{"formula": "SiO2(101) (α-cristobalite, single SiOH: 4.9 nm⁻²)", "case": "Fe atom (in C8H17FeN2; bonded to 2 N, and to 2 O of the surface) of the adsorbed product of the step O-H* + Fe(iPr-amd)2 → O-Fe(iPr-amd)* + HiPr-amd (iPr-amd = N,N'-diisopropylacetamidinato), adsorbed at an areal density of 0.61/nm²", "xc": "HSE06 ΔSCF on r2SCAN+rVV10 geometries", "remark": "its lab check passed, but had no case like this; its calibration, in a metal, may not carry over; the product may have lower forms; less sure, as electrons probably drifted into a level that the hole pulls down; about the mean of a spin-split line; functionals disagree widely; less sure for a transition metal in a compound", "Fe 2p3/2 BE (vs. E_vac of the adsorbate-free surface, one-point calibration to experiment) [eV]": 715.13}